With DD-r2SCAN, we obtain for Mo<sub>Ga</sub> in zinc-blende gallium arsenide (F-43m) (most stable configuration of each charge state) an elastic dipole P at charge -1, Fermi level at the valence band maximum, with P<sub>ij</sub> = P δ<sub>ij</sub> (positive for expansion of the host) of 1.2 eV. Calculations on Sn on Zn's site in zinc-blende ZnS (F-43m) (in its lowest form at each charge) with HSE06 hybrid DFT (remark: not checked against measurements) yield an elastic dipole P at charge 0, with P<sub>ij</sub> = P δ<sub>ij</sub> (positive for expansion of the host) of 10.4 eV. With HSE06 hybrid DFT, we obtain for Sc on Si's site in 3C-SiC (F-43m) (in its lowest form at each charge) (remark: not checked against measurements) an elastic dipole P at charge -1, Fermi level at the valence band maximum, with P<sub>ij</sub> = P δ<sub>ij</sub> (positive for expansion of the host) of 14.7 eV. With r2SCAN meta-GGA, we obtain for K<sub>i</sub> in zinc-blende indium phosphide (at the global minimum of its migration energy profile) (remark: this method missed its lab check) an elastic dipole P at charge +1, Fermi level at the valence band maximum, with P<sub>ij</sub> = P δ<sub>ij</sub> (positive for expansion of the host) of 11.4 eV. With r2SCAN meta-GGA, we obtain for Co<sub>Zn</sub> in sphalerite zinc telluride (most stable configuration of each charge state) (remark: not checked against measurements) an elastic dipole P at charge 0, with P<sub>ij</sub> = P δ<sub>ij</sub> (positive for expansion of the host) of -1.2 eV. Calculations on Ti<sub>i</sub> in zinc-blende aluminum arsenide (F-43m) (at the global minimum of its migration energy profile) with GGA-PBEsol (remark: not checked against measurements) yield an elastic dipole P at charge +1, Fermi level at the valence band maximum, with P<sub>ij</sub> = P δ<sub>ij</sub> (positive for expansion of the host) of 3.1 eV.